PET-MAD-S 1.6 (machine-learned potential) gives the neutral Hf vacancy (VHf) (13-fold site) in Hf-Pt-In compound Hf<sub>6</sub>PtIn<sub>2</sub> (space group P-62m) (supercell size: 27 atoms, reference: pure elements) a defect formation energy of 2.07 eV.
HISS predicts that a sheet of ZrP2O6F2 has an electron affinity of 2.79 eV.
PBEsol predicts that a (110) slab of Sc-Ni-Zn compound ScNi<sub>2</sub>Zn (space group P4/mmm) (8.8 Å thin film) has a surface energy of 1.35 J/m².
PBEsol gives ordered Ta<sub>0.5</sub>Nb<sub>0.5</sub>Co<sub>2</sub> (space group P-6m2) a density of states within about 0.4 eV of the Fermi level of 1.447 states/eV per atom, a spin polarisation near the Fermi level of -3.62 % and a largest spin moment on one atom of 0.233 μB.